Simulation summary

oxygen atom transfer from the adsorbed CH(O)CHCHCHCH ring to the Rh(100) surface to leave adsorbed Cp by rev-vdW-DF2 (remark: not checked against measurements) -> ΔE_rxn (species adsorbed separately) -0.80 eV
wurtzite GaN in P6_3mc, no. 186, Cd replacing Ga paired with Mn replacing Ga, charge -1, spin 2, about Cs symmetry, nucleus: Ga with 4 N at 1.95 Å, 3.18 Å from the atom with the most spin, mean of 2 alike by DD-PBE0 on HSE06 geometries -> local spin population from Voronoi analysis 0.005 electrons
NTa in Fm-3m, no. 225, unsupported 0.47-nm-thick nanosheet with (110) faces, made, 3-layer slab by DFT (r2SCAN) (remark: not checked against measurements; magnetic here, unlike the bulk, perhaps spuriously) -> excess energy with respect to bulk at 0 K 0.600 eV/atom, excess energy per unit nominal surface area at 0 K 2.11 J/m²
N4Si3 in P31c, no. 159, α-Si3N4 prototype, [0001] shear on (11-20), all other stresses held at zero by DFT (r2SCAN) (remark: the indices depend on the axes' setting, which may be turned 180° about c from the usual one) -> G (small strain) 136 GPa
Al3Sc in Pm-3m, no. 221, L1_2 structure, uniaxial compression along [110], all other stress components relaxed by DFT (r2SCAN) -> transverse strain perpendicular to the loading direction and to [001] at 0.8% compressive strain 0.1 %, transverse strain perpendicular to the loading direction and to [001] at 2% compressive strain 0.3 %, transverse strain perpendicular to the loading direction and to [001] at 4% compressive strain 0.7 %, transverse strain perpendicular to the loading direction and to [001] at 6% compressive strain 0.9 %, transverse strain perpendicular to the loading direction and to [001] at 8% compressive strain 1.2 %, transverse strain perpendicular to the loading direction and to [001] at 10% compressive strain 1.5 %
α-Al2O3, Pb replacing Al, charge 0, spin 1/2, about C3 symmetry, nucleus: Al with 6 O at 1.82 to 1.99 Å, 2.95 Å from the atom with the most spin, mean of 3 alike by PBEsol on HSE06 geometries (remark: the isotropic part lacks core polarization) -> ²⁷Al isotropic hyperfine coupling constant -4.29 MHz, ²⁷Al anisotropic hyperfine constant b (A∥ = a + 2b) 0.33 MHz
clean AlN(10-10), band of the symmetric N-C stretch of CH3 bonded to N (the lower in wavenumber of 2 such; one mode per cell) at the reacting site after the step Hf(NMe2)4 → Hf(NMe2)3* + NMe2*, cell area 0.9 nm² by DFT (PBEsol) (remark: the product may have lower forms) -> harmonic vibrational frequency 902 cm-1
Si2N2O in Cmc21, Al on Si's site next to O on N's site, charge -1, spin 1/2, about C1 symmetry, nucleus: Si with 1 O at 1.62 Å and 2 N at 1.74 to 1.75 Å, with the most spin by DD-PBE0 on HSE06 geometries (remark: this charge is never the stable one; the isotropic part lacks core polarization) -> A_iso(²⁹Si) -923 MHz, anisotropic ²⁹Si hyperfine constant b (A∥ = a + 2b) -60.3 MHz
gaseous InHMe2, name: hydridodimethylindium by binary-encounter-Bethe (BEB) theory on G0W0 levels//ωB97X-D3(BJ) (remark: not checked against measurements) -> energy of the electron-impact ionisation cross-section maximum 72 eV
an isolated pair of neutral La and Pb atoms, lowest electronic state found, relative to the separate atoms by scalar-relativistic CCSD(T) (remark: not checked against measurements) -> potential energy of interaction with the atoms 0.45 Å apart 6777.6 eV, potential energy of interaction with the atoms 0.5 Å apart 4928.9 eV, potential energy of interaction with the atoms 0.6 Å apart 2722.5 eV, potential energy of interaction with the atoms 0.7 Å apart 1580.1 eV, potential energy of interaction with the atoms 0.9 Å apart 608.3 eV, potential energy of interaction with the atoms 1 Å apart 387.9 eV
Ta_6 cluster on monolayer MoSe2, most stable 3D or vertical isomer by r2SCAN+rVV10 -> shortest Ta-Ta bond length in the cluster 2.60 Å, shortest interatomic distance to Se in the surface 2.54 Å, net Bader charge of the cluster 1.97 e, net Hirshfeld spin moment of the cluster 1.5 μB, cluster–support adhesion energy, E_adh (gas-phase cluster fixed in the adsorbed geometry as reference, positive for binding) 6.37 eV
gaseous Sc(NMe2)3, name: tris(dimethylamido)scandium by ωB97X-D3(BJ) -> distance between the central Sc atom and a coordinating N atom 2.002 Å, θ_N-Sc-N 120 deg
the gas-phase protolysis Sc(CH3O)2Cl + CH3OH → Sc(CH3O)3 + HCl by collision-limit rate theory on r2SCAN-D4//ωB97X-D3(BJ) (remark: the same calculation in ωB97M-V missed its lab check on rates; no saddle was found, and the real rate may be far lower) -> log10 rate constant (upper bound, cm3 molecule-1 s-1, 100 °C, high-P limit) -16.3, log10 rate constant (upper bound, cm3 molecule-1 s-1, 200 °C, high-P limit) -15.0, log10 rate constant (upper bound, cm3 molecule-1 s-1, 300 °C, high-P limit) -14.1, log10 rate constant (upper bound, cm3 molecule-1 s-1, 400 °C, high-P limit) -13.5
hydroxylated wurtzite ZnO(0001), with 5.6 bridging OH per nm², Zn atom (in C2H5OZn; bonded to O, and to 2 O of the surface) of the adsorbed product of the step O-ZnEt* + N2O → O-Zn(OEt)* + N2 (earlier: ZnEt2 binds at O-H and loses Et as C2H6), coverage 0.92 per nm² by PBEsol ΔSCF on r2SCAN+rVV10 geometries (remark: its lab check passed, but had no case like this; the slab has an unscreened polarization field; the slab's own field lowers the top's lines by roughly 0.2 eV against the substrate's; the product may have lower forms) -> ΔBE(Zn 2p3/2) vs. the substrate peak 0.63 eV
single Au adatom at an A step (with a square microfacet) of Pt(111) by transition-state theory on RPBE with PBEsol's prefactor (remark: the same calculation in r2SCAN+rVV10 missed its lab check on barriers) -> jump rate per path parallel to the step at its foot, 25 °C 130000 s⁻¹, jump rate per path parallel to the step at its foot, 100 °C 3.8e+06 s⁻¹, jump rate per path parallel to the step at its foot, 250 °C 1.8e+08 s⁻¹, jump rate per path parallel to the step at its foot, 400 °C 1.6e+09 s⁻¹
a 4-atom Re cluster on monolayer WS2, lowest form found, unreacted with the surface by DFT (PBEsol) (remark: the same calculation in r2SCAN+rVV10 missed its lab check; the intact adatom is only metastable; rests on an intact structure that is metastable against reacting with the surface) -> energy released per atom when isolated adatoms aggregate into the cluster (positive if exothermic) 3.07 eV, reaction energy for cluster(N) → cluster(N−1) + isolated adatom, all adsorbed 4.74 eV
diffusion of the pair of substitutional Mo and a vacancy on Al sites along the Σ3 (112)[1-10] symmetric tilt grain boundary in CsCl-type IrAl by DFT (PBEsol) (remark: not checked against measurements; not relaxed in its magnetic state) -> ΔE_seg (reference: same defect in bulk IrAl, negative = segregation favored) -0.72 eV
H2* → 2 H* on Al/Co-terminated CoAl(110) with 7.7 Cl atoms per nm² preadsorbed, surface cell area 0.91 nm² by RPBE//rev-vdW-DF2 (remark: the program warned about an electronic state; the clean surface's value is doubtful; it binds differently on the clean surface) -> E_TS(covered) − E_TS(clean), both relative to the gas phase 1.29 eV
(2×1)-reconstructed Si(100) surface with one Si–OH and one Si–H per dimer, all Si–OH on the same side of the row, surface O atom (bonded to H and Si, and to Ti of the adsorbate; level with the adsorbate-free surface's top heavy atom) beside intact adsorbed Ti(OMe)4, adsorbed at a surface density of 0.85 × 10¹⁴ per cm² by r2SCAN on r2SCAN+rVV10 geometries (remark: the surface is metastable, as it has a lower form; at best metastable, as a reacted form is lower) -> O Bader charge (ground state) -1.46 e, Q_Bader of O (final state, incl. core-hole charge) -0.90 e
amorphous In-Zn oxide (In:Zn = 1:2), Zn atom (bonded to 4 O; 3.40 Å from the defect) at interstitial H (charge -1; as H on metal; nearest metals In at 1.9 Å, Zn at 2.0 Å, In at 2.2 Å, In at 3.2 Å and In at 3.2 Å) by DFT (r2SCAN) (remark: not checked against measurements; a learned potential made the glass; usually not the lowest form at this charge; without the cell's charged background, about 0.2 eV higher per unit of positive charge; with the core hole its sign may differ) -> Zn 1s XPS binding energy shift (initial-state approximation) referenced to the mean of all Zn sites in the defect-free film -0.13 eV, change in the atom's initial-state Zn 1s binding energy on introducing the defect 0.01 eV
cubic O3Sc2, Al replacing Sc, 6-fold O-coordinated Sc site, mean distance 2.12 Å, total magnetic moment 1 μB for q = +1 and 0 μB for q = 0, metastable configuration for q = +1 by DD-r2SCAN (remark: such values missed their lab check) -> vertical optical emission energy, conduction band to defect, charge +1 before capture 4.27 eV, vertical excitation energy from the VBM to the defect level, initial charge state +1 2.44 eV
IrSi in Pnma, no. 62, In replacing Si by PBEsol on r2SCAN geometries (remark: not checked against measurements) -> heat of solution of indium (references: bulk In and bulk Si) 2.02 eV
clean MgO(100), one impact of a neutral 35 eV Ar atom, incident along the normal, aimed at a point 0.1 Å from the highest Mg atom, on a line that passes 0.10 Å from Mg at the top and 0.09 Å from O 2.1 Å below the top, slab at 0 K, depths below the host's highest atom, negative above it by r2SCAN molecular dynamics (remark: one trajectory, not a mean) -> instantaneous separation r between the projectile and its nearest neighbour at 1 fs 4.06 Å, instantaneous separation r between the projectile and its nearest neighbour at 6 fs 3.41 Å, instantaneous separation r between the projectile and its nearest neighbour at 11 fs 2.76 Å, instantaneous separation r between the projectile and its nearest neighbour at 16 fs 2.11 Å, instantaneous separation r between the projectile and its nearest neighbour at 21.3 fs 1.53 Å, instantaneous separation r between the projectile and its nearest neighbour at 23.7 fs 1.43 Å
TiSi in Pnma, V migration by the vacancy mechanism, on Ti's site, paired with a vacancy of Ti, axes b < c < a, rich limits set by the pure elements or spontaneous vacancies, ignoring other compounds by RPBE on r2SCAN geometries (remark: the same calculation in r2SCAN missed its lab check; diffusion in real samples may be far faster) -> activation energy for diffusion including vacancy formation in the titanium-rich limit 6.14 eV, activation energy for diffusion including vacancy formation in the silicon-rich limit 4.66 eV
surface reaction NH3_ads → NH2_ads + H_ads on Ir(111) with 1.9 × 10¹⁴ cm⁻² of preadsorbed CH2CHCH2, surface cell area 1.03 nm² by harmonic transition-state theory on r2SCAN+rVV10//rev-vdW-DF2 (remark: the same calculation in rev-vdW-DF2 missed its lab check on clean surfaces' barriers; any barrier to entering the layer is left out) -> log₁₀ of the reaction probability per gas-surface collision at 300 °C, without blocking by the layer -3.3
rutile SnO2 in P42/mnm, interstitial Fe, charge +2, 4 unpaired electrons, no free-carrier scattering, 1e20 defects/cm³, 300 K, relaxation-time approximation by r2SCAN + T-matrix and Boltzmann transport (remark: this method missed its lab check on dopants that give free carriers; the defect's scattering is probably a little low; leaves out scattering by the defect's spin or reorientation) -> cut-off frequency below which phonon modes account for 50% of the lattice heat conduction 2.3 THz, phonon mean free path (MFP) at which cumulative κ reaches 50% of the total 98 nm
the reaction Ru(dmbd)(CO)3* + O* → Ru(CH3C(CH)C(CH2)CH3)(CO)3* + OH* on Ru(10-15) precovered with 5.9 O per nm², 1.69 nm² cell, dmbd: 2,3-dimethylbutadiene by rev-vdW-DF2 (remark: this method missed its lab check on clean surfaces' barriers; the layer rearranges into a higher form than its reference, and a lower one may exist; the search may have missed a lower arrangement of the layer; the clean surface was searched harder than the layer; only an estimate, as no saddle converged; it binds differently on the clean surface; the clean surface's cell may differ in width) -> E_TS(covered) − E_TS(clean), both relative to the gas phase 2.55 eV
an As dangling bond (backed by two Ga and one Al) near the interface of Al2O3 on As-terminated GaAs(001), 1.0 Å into the GaAs from interface 2, the lower As-terminated (001) face of GaAs against Al2O3, total charge +1, reaction: among the atoms of As-H, a step that breaks As-H and forms As-H and As-As by HSE06 + transition-state theory with a kT/h prefactor (remark: one path at one site in one model; a more direct path may be much lower; not checked against measurements) -> log₁₀ of the forward reaction rate (s⁻¹) including zero-point energy at 125 °C 0.7, log₁₀ of the forward reaction rate (s⁻¹) including zero-point energy at 400 °C 5.9
non-centrosymmetric orthorhombic Pca21 ZrO2 co-substituted with N on 1.56% of the anion positions and Cl on 1.56% of the anion positions, Zr32O62NCl simulation cell under stress-free conditions, homogeneous 180° switching with the roles of the ferroelectric and spacer layers reversed by DFT (r2SCAN) (remark: the same calculation in r2SCAN+rVV10 missed its lab check; another path to the same state is lower; real films switch at far lower fields) -> theoretical intrinsic coercivity from the steepest slope of the polarization-reversal path, forward 10.8 MV/cm, intrinsic coercive field from the maximum slope of the switching path, backward 6.9 MV/cm
(111)-stacked superlattice of MgO and ZnO, both in the sodium chloride structure, 2/2 cation-plane sequence, zero-stress R-3m structure, pseudocubic axis convention a ≤ b ≤ c by DFT (LDA) (remark: the same calculation in PBEsol on the r2SCAN+rVV10 structure missed its lab check) -> optical dielectric constant along the a axis 3.99, b-axis optical permittivity 3.99, ε_∞ along c 3.99
alpha-quartz O2Si, Ge replacing Si paired with Cu in an interstitial position, charge 0, spin 1/2, about C1 symmetry, nucleus: Cu with 2 O at 1.93 to 1.98 Å and 1 Ge at 2.33 Å, part of the defect and with the most spin by DD-PBE0 on HSE06 geometries (remark: not checked against measurements; this charge is never the stable one) -> nuclear quadrupole coupling constant e²qQ/h of ⁶³Cu 41.8 MHz
cadmium-doped cubic BN (space group F-43m), 3.12% B-site substitution, 2.7×10²¹ cm⁻³, periodically repeated neutral dopants, lattice constants fixed at the undoped r2SCAN values, no SOC by TASK on r2SCAN geometries (remark: not checked against measurements; the valence band edge is ill-defined) -> calculated mean energy of the second-lowest minority-spin in-gap impurity band relative to the VBM 0.74 eV, calculated E_min − E_VBM of the second-lowest minority-spin in-gap impurity band 0.64 eV, calculated top of the second-lowest minority-spin impurity band in the band gap, measured from the valence-band maximum 0.88 eV, occupation of the second-lowest minority-spin in-gap impurity band 51 %, localisation on Cd of the second-lowest minority-spin in-gap impurity band 20 %, contribution of the neighbors of Cd to the second-lowest minority-spin impurity band in the gap 42 %